## oxygen-vacancy–sulfur complex near the amorphous SiO₂/amorphous InGaZnO₄ interface (model no. 2), a-SiO₂ side of interface 1, d = 0.4 Å
DFT (r2SCAN) results
remark: one site in one model; a metastable level in HSE06; the defect moves or rebonds away from this site; includes a wider rearrangement of the stack; the same calculation in HSE06 missed its lab check
transition level above valence band of amorphous InGaZnO4 (+2/+1): 0.41 eV

## C_O with added H near the a-Al₂O₃/a-InGaZnO₄ interface, a-InGaZnO₄ side of interface 1, d = 2.8 Å
hybrid DFT (HSE06) results
remark: one site in one model; one charge is only metastable; the glass itself may hold the carrier; the passivant doesn't stay bonded at the defect; includes a wider rearrangement of the stack; an unsure charge correction; its depth differs with its charge; this method missed its lab check
transition level above valence band of amorphous InGaZnO4 (+7/+5): 2.93 eV
transition level above valence band of amorphous InGaZnO4 (+7/+3): 2.83 eV
transition level above valence band of amorphous InGaZnO4 (+5/+4): 3.58 eV

## an O vacancy with added H near the interface of amorphous HfO2 on amorphous InGaZnO4, 0.8 Å into the amorphous InGaZnO4 from interface 1
HISS results
remark: one site in one model; one charge is only metastable; the glass itself may hold the carrier; the passivant doesn't stay bonded at the defect; includes a wider rearrangement of the stack; the same calculation in HSE06 missed its lab check
transition level above valence band of amorphous InGaZnO4 (+3/+1): 4.20 eV